Calculated properties

r²SCAN+rVV10 run on isolated Mo atom on substrate-free 1H-MoS2 single layer with two side-by-side through-thickness S divacancies, most stable binding configuration finished: Hirshfeld spin moment of Mo = 0.00 μ_B, spin moment of the whole cell (N↑ − N↓) = 0 μ_B
rev-vdW-DF2//r²SCAN+rVV10 run on amorphous Al2O3 film surface with an areal OH density of 7.2/nm², reaction [C6H5S]* + MoO2Cl2 → Cl* + [C6H5S]MoO2Cl at a full inhibitor layer of benzenethiol (bound by PhSH + OH* → C6H5S* + H2O; 2.7 per nm²), less one molecule per cell,, 1.11 nm² of surface per supercell (remark: not checked against measurements; one patch of a glass that a learned potential made; the slab has a lower form) finished: reaction energy with the products still adsorbed, referenced to the separated reactants = -0.94 eV, E(separated products) − E(separated reactants) = -0.24 eV
r²SCAN-D4//PBE0-D3(BJ) run on gas-phase reaction YCl2 → YCl + Cl (remark: not checked against measurements) finished: bond dissociation enthalpy (BDE) at 298 K = 501.2 kJ mol⁻¹
r²SCAN + a Boltzmann size-effect model run on theta-CuGa2 in P4/mmm, tetragonal, (110) single crystal, transport along [1-10], fully diffuse surface scattering (p = 0) (remark: not checked against measurements; its bulk resistivity comes from a calculation that missed its lab check) finished: resistivity of a 5 nm wide square wire at 295 K = 25.7 uOhm cm, resistivity of a 10 nm wide square wire at 295 K = 15.8 uOhm cm, resistivity of a 20 nm wide square wire at 295 K = 10.8 uOhm cm
r2SCAN run on an interstitial O2 molecule in amorphous In-Ga-Zn oxide (In:Ga:Zn = 3:1:2), at a site beside a void where it rests at charge 0 as a triplet O2 molecule, with O bonded to no metal, and O bonded to no metal (remark: a learned potential made the glass; not checked against measurements, and a related check on crystals missed; one site in one model) finished: (-1/0) level's depth below the conduction band minimum = -0.08 eV
ωB97M(2) with measured sublimation enthalpies run on reaction 1/2 [RhCl3]2(g) → Rh(s) + 3/2 Cl2(g) (remark: the same calculation in ωB97M-V missed its lab check) finished: ΔrH(298 K) = 0.72 eV
r2SCAN run on single Co atom inserted into an organosilicate glass network (SiCOH) with a 2:3 ratio of methyl groups to Si atoms, defect charge +1, ensemble average over cells (remark: not checked against measurements; the glass is a bond-switching model) finished: migration barrier over 10 Å from the lowest-energy site = 0.78 eV
rev-vdW-DF2 run on BOC(CH3)(CHC(CH3)(O)) on the (0001) surface of ruthenium (remark: some starts fell apart, so it may be short-lived) finished: shortest B–Ru bond length between adsorbate and surface = 2.12 angstrom, shortest C–Ru bond length between adsorbate and surface = 2.15 angstrom, shortest O–Ru bond length between adsorbate and surface = 2.04 angstrom, adsorbate B–O bond length = 1.36 angstrom, longest O–C bond in the adsorbed species = 1.49 angstrom, length of the longest C-C bond within the adsorbed species = 1.51 angstrom
HSE06 on r²SCAN geometries run on amorphous oxide of In and Ga in the atomic ratio 1:1, O atom (bonded to 2 In and 2 Ga at 1.83 to 2.47 Å), quenched sample no. 1, free of defects (remark: such values missed their lab check; a learned potential made the glass) finished: ¹⁷O C_Q = 4.17 MHz
r2SCAN run on a-InGaZnO (In:Ga:Zn = 1:3:6), O atom (bonded to 1 In, 1 Ga and 1 Zn; 3.77 Å from the defect) at an O vacancy holding one H (charge +1; as H on metal; the missing O was bonded to 2 In, 1 Ga and 1 Zn; nearest metals In at 1.8 Å, Zn at 2.2 Å, Ga at 2.2 Å, In at 2.5 Å and Zn at 3.4 Å) (remark: such values missed their lab check; a learned potential made the glass; includes a lasting rearrangement of the glass) finished: ¹⁷O C_Q = 6.48 MHz, quadrupolar asymmetry parameter ηQ = 0.47
HSE06 ΔSCF on r²SCAN+rVV10 geometries run on (2×1)-reconstructed Si(100) surface with each dimer atom capped by one Cl, C atom (in C2H4O; bonded to H, O and C, and to Si of the surface) of reacted MeCHO (inserted into a surface Si-Si bond), surface coverage 0.85 nm⁻² (remark: other products may be lower) finished: C 1s BE (vs. E_vac of the adsorbate-free surface, one-point calibration to experiment) = 291.03 eV
HSE06 (partly with r²SCAN force constants) + T-matrix and Boltzmann transport run on 4H-carborundum, Be atom occupying a C lattice site, 4H polytype, quasicubic carbon site, -2 charge state, defect density 1 × 10²⁰ cm⁻³, without phonon-electron scattering, orientational average (remark: the same calculation in r2SCAN missed its lab check on dopants that give free carriers; the defect's scattering is probably a little low; the change in the bonds probably reaches beyond the atoms calculated) finished: lattice thermal conductivity κL at 200 K = 525 W/mK, lattice thermal conductivity κL at 400 K = 202 W/mK, lattice thermal conductivity κL at 600 K = 129 W/mK